Calculated properties

crystal; symmetry; case; theory; remark; result
one excess Na atom in hydrogenated a-Si with 10% H; -; charge +1, Fermi level at mid-gap, mean over cells' lowest sites; DD-PBE0 on r²SCAN geometries; "not checked against measurements; a learned potential made the glass; the glass settled further in some cells"; solution energy (against a free Na atom) -1.88 eV
AlCl3* on bixbyite Y2O3(111) fluorinated with 3.1 bridging F per nm²; -; coverage 0.52 per nm², intact; RPBE-D3//r²SCAN+rVV10; "not checked against measurements; counts from the monomer, though the vapour can be largely dimers"; adsorption energy (negative if bound) -2.97 eV
(2×2)-O_hcp/Ru(0001) at θ_O = 0.25; -; C atom (bonded to 2 H, O and C) of intact adsorbed EtOH, coverage 0.99 per nm²; PBEsol ΔSCF on r²SCAN+rVV10 geometries; not checked against measurements; core-level C 1s binding-energy shift (relative to C bonded to 2 H, O and C in gaseous EtOH, after adding the adsorbate-free surface's work function) -0.74 eV
H adatom on Mo(110) precovered with 1.7 (CH3)3CN per nm²; -; 1.75 nm² cell; rev-vdW-DF2; "this method missed its lab check on clean surfaces; the clean surface's cell may differ in width"; change in adsorption energy from the clean surface (positive if weaker) -0.06 eV
clean α-Al2O3(0001) slab; -; "Cl atom (bonded to Ti, and to Al of the surface; Cl-Ti 2.47 Å, Cl-surface Al 2.27 Å) of intact adsorbed TiCl4, coverage 0.73 per nm²"; PBEsol ΔSCF on r²SCAN+rVV10 geometries; "not checked against measurements; partly dissociated, with a bond stretched by over 18%"; core-level Cl 2p3/2 binding-energy shift (relative to Cl bonded to Ti in gaseous TiCl4) -1.21 eV
amorphous InGaZnO4 (cooled at 270 K/ps); -; "O atom (bonded to 1 In, 2 Ga and 1 Zn; 2.73 Å from the defect) at an O vacancy (charge 0; the missing O was bonded to 2 In, 1 Ga and 1 Zn; nearest metals Zn at 1.8 Å, In at 1.9 Å, In at 2.7 Å, Ga at 3.3 Å and Ga at 3.5 Å)"; LAK on r²SCAN geometries; "such values missed their lab check; a learned potential made the glass; includes a lasting rearrangement of the glass"; quadrupole coupling C_Q of ¹⁷O 2.44 MHz
dissociative electron ionisation of an isolated AsH(NH2) molecule into AsH⁺, neutral NH2 and 2 outgoing electrons; -; -; CCSD(T)//ωB97X-D3(BJ); not checked against measurements; thermochemical threshold energy at 0 K 12.23 eV
reaction CuCl* + Al* → AlCl* + Cu* on Al-terminated θ-CuAl2(001); -; -; rev-vdW-DF2; "this method puts whole depositions too far uphill; the surface itself rearranges"; reaction energy (each species adsorbed separately) 0.27 eV
reaction Rh(acac)2* → Rh(acac)* + acac* on Si-terminated MnP-type RhSi(011) (axes b < a < c); -; acac: acetylacetonate; optB88-vdW//rev-vdW-DF2; the same calculation in rev-vdW-DF2 missed its lab check; activation barrier from the adsorbed reactant 0.43 eV
gas-phase electron-impact dissociative ionization SiCl2(OH)2 + e⁻ → OH⁺ + SiCl2(OH) + 2e⁻; -; -; PBE0-D3(BJ)//ωB97X-D3(BJ); not checked against measurements; thermochemical threshold energy at 0 K 18.37 eV
dissociative electron capture by gaseous FeI2 to give FeI⁻ and atomic iodine; -; -; ωB97M-V//ωB97X-D3(BJ); not checked against measurements; thermochemical threshold energy at 0 K 1.51 eV
CoSi2; Fm-3m; fluorite-type structure, in shear on (001) along [110], other stresses relaxed; DFT (r2SCAN); "not checked against measurements; approximate; only a few wavevectors were tested"; "true stress at the first instability (by a soft phonon) 9.76 GPa; engineering shear strain at the first instability 11.1 %"
amorphous Si3N4 film surface with NH2 and NH site densities of 4.3 and 4.3 nm⁻², respectively; -; "reaction [C6H4N3]* + Mo(CO)6 → [C6H4N3]Mo(CO)5* + CO at a full inhibitor layer of benzotriazole (bound by benzotriazole + NH2* → C6H4N3* + NH3; 3.4 per nm²), 1.16 nm² cell"; r²SCAN+rVV10; "one patch of a glass that a learned potential made; other bonds change too; the slab has a lower form"; "Bader charge of the reacting N atom at the transition state -0.63 e; Bader charge of the reacting Mo atom at the transition state 1.46 e; Bader charge of the reacting C atom at the transition state 1.12 e"
the reaction Al(N(CH3)2)F2* → AlF2* + N(CH3)2* on Al/Co-terminated CoAl(110); -; -; harmonic transition-state theory on rev-vdW-DF2; this method missed its lab check on barriers; "log10 of the forward rate constant in s⁻¹ (200 °C) 6.0; log10 of the forward rate constant in s⁻¹ (300 °C) 7.2; log10 of the forward rate constant in s⁻¹ (400 °C) 8.0; log10 of the backward rate constant in s⁻¹ (300 °C, per site at unit coverages) 8.5; log10 of the reaction probability per collision from the gas (300 °C) 0.0"
gaseous Mo(C2H4); -; name: (ethylene)molybdenum; B2GP-PLYP-D3(BJ)//ωB97X-D3(BJ); "not checked against measurements; a ground state's spin is unsure"; "adiabatic electron affinity 0.45 eV; anion vertical detachment energy 0.45 eV"
CH3 adsorbed on Al/Ir-terminated IrAl(110); -; -; detailed balance with unit sticking on r²SCAN+rVV10//rev-vdW-DF2; the same calculation in rev-vdW-DF2 missed its lab check on binding energies; "log10 of the desorption rate constant in s⁻¹ (200 °C) -3.6; log10 of the desorption rate constant in s⁻¹ (300 °C) -0.3; log10 of the desorption rate constant in s⁻¹ (400 °C) 2.0"